Relaxed structures from a DFT study of the etch step CF4(g) → CF (on 3 Nb) + 3 F (each on 3 Nb) (CF4 breaking its C-F bond) on bare Nb(110)

They can include metastable forms and reference structures, such as a clean host or a free molecule. Learned potentials proposed many of the starting structures, and made any amorphous part.

A slab (CF4Nb64), relaxed in r2SCAN+rVV10 with the first 32 atoms held:
69
Lattice="11.4108 0 0 -3.8036 10.7582 0 0 0 25" pbc="T T F"
Nb 0.951 1.345 6
Nb 3.804 1.345 6
Nb 6.656 1.345 6
Nb 9.509 1.345 6
Nb 0 4.034 6
Nb 2.853 4.034 6
Nb 5.705 4.034 6
Nb 8.558 4.034 6
Nb -0.951 6.724 6
Nb 1.902 6.724 6
Nb 4.755 6.724 6
Nb 7.607 6.724 6
Nb -1.902 9.413 6
Nb 0.951 9.413 6
Nb 3.804 9.413 6
Nb 6.656 9.413 6
Nb 0 0 8.329
Nb 2.853 0 8.329
Nb 5.705 0 8.329
Nb 8.558 0 8.329
Nb -0.951 2.69 8.329
Nb 1.902 2.69 8.329
Nb 4.755 2.69 8.329
Nb 7.607 2.69 8.329
Nb -1.902 5.379 8.329
Nb 0.951 5.379 8.329
Nb 3.804 5.379 8.329
Nb 6.656 5.379 8.329
Nb -2.853 8.069 8.329
Nb 0 8.069 8.329
Nb 2.853 8.069 8.329
Nb 5.705 8.069 8.329
Nb 0.951 1.344 10.662
Nb 3.803 1.346 10.662
Nb 6.656 1.346 10.663
Nb 9.508 1.345 10.663
Nb 0 4.034 10.662
Nb 2.853 4.035 10.663
Nb 5.706 4.035 10.663
Nb 8.559 4.034 10.663
Nb -0.95 6.724 10.662
Nb 1.901 6.725 10.663
Nb 4.755 6.723 10.664
Nb 7.609 6.723 10.664
Nb -1.902 9.414 10.663
Nb 0.95 9.414 10.663
Nb 3.802 9.414 10.663
Nb 6.656 9.413 10.664
Nb 0.001 0.001 12.897
Nb 2.849 0.005 12.898
Nb 5.706 0.001 12.897
Nb 8.554 0.005 12.896
Nb -0.95 2.689 12.898
Nb 1.903 2.687 12.897
Nb 4.752 2.691 12.896
Nb 7.608 2.688 12.897
Nb -1.896 5.377 12.898
Nb 0.946 5.378 12.897
Nb 3.804 5.38 12.894
Nb 6.661 5.377 12.896
Nb -2.849 8.07 12.895
Nb 0 8.069 12.898
Nb 2.846 8.071 12.893
Nb 5.706 8.068 12.894
F 6.322 5.743 16.534
F 4.162 5.879 16.545
F 5.36 7.68 16.456
C 5.285 6.453 16.954
F 5.296 6.513 18.274

A slab (CF4Nb64), relaxed in r2SCAN+rVV10 with the first 32 atoms held:
69
Lattice="11.4108 0 0 -3.8036 10.7582 0 0 0 25" pbc="T T F"
Nb 0.951 1.345 6
Nb 3.804 1.345 6
Nb 6.656 1.345 6
Nb 9.509 1.345 6
Nb 0 4.034 6
Nb 2.853 4.034 6
Nb 5.705 4.034 6
Nb 8.558 4.034 6
Nb -0.951 6.724 6
Nb 1.902 6.724 6
Nb 4.755 6.724 6
Nb 7.607 6.724 6
Nb -1.902 9.413 6
Nb 0.951 9.413 6
Nb 3.804 9.413 6
Nb 6.656 9.413 6
Nb 0 0 8.329
Nb 2.853 0 8.329
Nb 5.705 0 8.329
Nb 8.558 0 8.329
Nb -0.951 2.69 8.329
Nb 1.902 2.69 8.329
Nb 4.755 2.69 8.329
Nb 7.607 2.69 8.329
Nb -1.902 5.379 8.329
Nb 0.951 5.379 8.329
Nb 3.804 5.379 8.329
Nb 6.656 5.379 8.329
Nb -2.853 8.069 8.329
Nb 0 8.069 8.329
Nb 2.853 8.069 8.329
Nb 5.705 8.069 8.329
Nb 0.951 1.345 10.664
Nb 3.804 1.345 10.664
Nb 6.657 1.345 10.663
Nb 9.508 1.345 10.662
Nb -0.001 4.036 10.663
Nb 2.851 4.035 10.665
Nb 5.707 4.034 10.663
Nb 8.558 4.034 10.662
Nb -0.952 6.725 10.662
Nb 1.9 6.725 10.663
Nb 4.755 6.724 10.663
Nb 7.608 6.724 10.662
Nb -1.902 9.413 10.662
Nb 0.951 9.414 10.662
Nb 3.803 9.413 10.663
Nb 6.657 9.413 10.663
Nb 0.001 -0.001 12.895
Nb 5.706 0 12.898
Nb 8.56 0 12.897
Nb 1.9 2.69 12.897
Nb 4.758 2.687 12.892
Nb 7.61 2.689 12.899
Nb 10.457 2.69 12.895
Nb 0.945 5.383 12.896
Nb 3.805 5.382 12.889
Nb 6.665 5.38 12.897
Nb 9.505 5.379 12.898
Nb -2.853 8.068 12.899
Nb -0.001 8.07 12.897
Nb 2.853 8.07 12.895
Nb 5.708 8.069 12.899
Nb -0.95 10.755 12.896
F 2.135 3.025 16.433
F 3.867 4.317 16.555
F 1.878 5.17 16.568
C 2.617 4.143 16.96
F 2.588 4.055 18.278
